First-principles data

formula; symmetry; case; theory; remark; result; measured
Fr2KInCl6; #225; -; AK13; -; median of the energy distribution of optical transitions 13.26 eV; -
CdBiAsO5; #2; (001) plane strained biaxially by +3%; DFT (PBEsol); doubtful; hole eff. mass (directional harmonic avg.) 3.076 m₀; -
Pb6SSe4Te; P3m1; -2.4% biaxial strain in the (0001) plane; DFT (PBEsol); -; "energy difference ΔE with respect to the unstrained lattice 7.051 meV per atom; mean in-plane stress σ∥ (positive = tensile) -1.592 GPa"; -
CoGa2S4; #164; -; hybrid DFT (HSE06); -; "density of electronic states g(E) within roughly 0.2 eV on either side of the Fermi level 0.128 states/eV per atom; spin polarization P close to the Fermi level 100 %; maximum local spin moment 1.269 Bohr magnetons"; -
Se; #221; -; HSE03; -; bulk elastic modulus 80 GPa; Se (phase not stated): bulk modulus 9.1 GPa (measurement temperature between 1 and 300 K)
HfTi2Se6; #163; -; r2SCAN+D3(BJ); -; "density of electronic states g(E) within roughly 0.4 eV on either side of the Fermi level 0.236 states/eV per atom; energy difference ΔE with respect to the P-31m arrangement having 67% dissimilar-atom pairs -0.315 meV per atom"; -
HfFe6Ir; #123; cell parameters taken from VFe6Ir; DFT (r2SCAN); -; net magnetic moment μ 1.9 Bohr magnetons per atom; -
HfCo5; #216; -; PET-OMat-S (machine-learned potential); -; softest optical mode frequency at q = 0 (negative if unstable) 101.0 cm-1; -